Computed values

DFT-r2SCAN predicts that Ac2Ir5B4 [Fmmm] has a L* value of 77, an a* (CIELAB colour) of -2, a colour coordinate b* of 8 and a colour coordinate C* (CIELAB) of 8.
r²SCAN+rVV10 gives CaCo [R-3m] a L* value of 74, an a* (CIELAB colour) of -1, a colour coordinate b* of 1 and a colour coordinate C* (CIELAB) of 2.
DFT-r2SCAN predicts that the yttrium silver silicide YAg6Si2 [P4/mmm] has a L* value of 79, an a* (CIELAB colour) of 5, a colour coordinate b* of 4 and a colour coordinate C* (CIELAB) of 7.
DFT-r2SCAN predicts that A15 V3Ge [Pm-3n] has a L* value of 82, an a* (CIELAB colour) of 1, a colour coordinate b* of 1 and a colour coordinate C* (CIELAB) of 1.
DFT-r2SCAN predicts that the lithium calcium aluminum silicide LiCaAlSi2 [I-4m2] has a L* value of 74, an a* (CIELAB colour) of 1, a colour coordinate b* of -3 and a colour coordinate C* (CIELAB) of 3.
DFT-r2SCAN gives the Sc-Cu-Ga compound ScCu6Ga6 [Immm] a L* value of 81, an a* (CIELAB colour) of 3, a colour coordinate b* of -4 and a colour coordinate C* (CIELAB) of 5.
r²SCAN+U predicts that SrV2SbO8 [C2/m] has a L* value of 44, an a* (CIELAB colour) of -12, a colour coordinate b* of 6 and a colour coordinate C* (CIELAB) of 13.
DFT-r2SCAN gives the terbium platinum silicide TbPt2Si [Pnma] a L* value of 77, an a* (CIELAB colour) of -2, a colour coordinate b* of 3 and a colour coordinate C* (CIELAB) of 4.
DFT-r2SCAN predicts that ScInSn [P21/c] has a L* value of 83, an a* (CIELAB colour) of 0.00, a colour coordinate b* of 1 and a colour coordinate C* (CIELAB) of 1.
DFT-r2SCAN predicts that the Y-Sc-Rh compound Y3ScRh4 [P4/mmm] has a L* value of 72, an a* (CIELAB colour) of 5, a colour coordinate b* of 16 and a colour coordinate C* (CIELAB) of 16.
DFT-r2SCAN gives the lanthanum scandium nickel phosphide LaScNi2P2 [P-3m1] a L* value of 71, an a* (CIELAB colour) of 0.00, a colour coordinate b* of 0.00 and a colour coordinate C* (CIELAB) of 0.00.
DFT-r2SCAN gives the Ba-Ag-In compound Ba4AgIn [P4/mmm] a L* value of 74, an a* (CIELAB colour) of 1, a colour coordinate b* of 11 and a colour coordinate C* (CIELAB) of 11.
DFT-r2SCAN gives the Nb-V-Ru compound Nb2VRu9 [P4/mmm] a L* value of 85, an a* (CIELAB colour) of 0.00, a colour coordinate b* of -3 and a colour coordinate C* (CIELAB) of 3.
DFT-r2SCAN gives the Na-Au-Ga compound NaAu4Ga2 [P2_1/c] a L* value of 85, an a* (CIELAB colour) of 0.00, a colour coordinate b* of 2 and a colour coordinate C* (CIELAB) of 2.
DFT-r2SCAN predicts that the tantalum carbide Ta3C2 [R-3c] has a L* value of 78, an a* (CIELAB colour) of -4, a colour coordinate b* of 4 and a colour coordinate C* (CIELAB) of 6.
DFT-r2SCAN predicts that HfMn2 [P63/mmc] has a L* value of 80, an a* (CIELAB colour) of 0.00, a colour coordinate b* of 3 and a colour coordinate C* (CIELAB) of 3.
r²SCAN+rVV10 predicts that Tl2PbS2 [P-3m1] has a L* value of 71, an a* (CIELAB colour) of 0.00, a colour coordinate b* of -4 and a colour coordinate C* (CIELAB) of 4.
DFT-r2SCAN gives the Sc-Pd-Ga compound Sc4Pd2Ga5 [P2/m] a L* value of 78, an a* (CIELAB colour) of 4, a colour coordinate b* of 5 and a colour coordinate C* (CIELAB) of 6.
DFT-r2SCAN predicts that Hf3ZrC2Se2 [P3m1] has a L* value of 73, an a* (CIELAB colour) of 3, a colour coordinate b* of 11 and a colour coordinate C* (CIELAB) of 11.
DFT-r2SCAN predicts that the platinum indium antimonide Pt7InSb2 [I4/mmm] has a L* value of 83, an a* (CIELAB colour) of 1, a colour coordinate b* of 4 and a colour coordinate C* (CIELAB) of 4.
DFT-r2SCAN gives Sr2Ru5Ga9 [I4/mmm] a L* value of 77, an a* (CIELAB colour) of -3, a colour coordinate b* of 9 and a colour coordinate C* (CIELAB) of 9.
DFT-r2SCAN predicts that the ytterbium iron silicide YbFe2Si2 [I4/mmm] has a L* value of 74, an a* (CIELAB colour) of 2, a colour coordinate b* of 9 and a colour coordinate C* (CIELAB) of 9.
DFT-r2SCAN gives Ti6C3ON2 [C2/m] a L* value of 62, an a* (CIELAB colour) of 7, a colour coordinate b* of -2 and a colour coordinate C* (CIELAB) of 7.
DFT-r2SCAN gives the barium samarium rhenium oxide Ba2SmReO6 [Fm-3m] a L* value of 37, an a* (CIELAB colour) of -4, a colour coordinate b* of -12 and a colour coordinate C* (CIELAB) of 13.